At the hybrid DFT (HSE06) level, rhombohedral Rb2Pb(TeO3)2 (R-3m) shows a calculated bandgap of 3.78 eV.

At the r²SCANh level, rhombohedral NaMg4N3 (R-3m) shows a calculated bandgap of 2.09 eV.

According to hybrid DFT (HSE06), RbTe (Pbam) has a calculated bandgap of 1.61 eV.

At the r²SCAN+rVV10 level, cubic Mg2HfSe4 (Fd-3m) shows a calculated bandgap of 2.62 eV.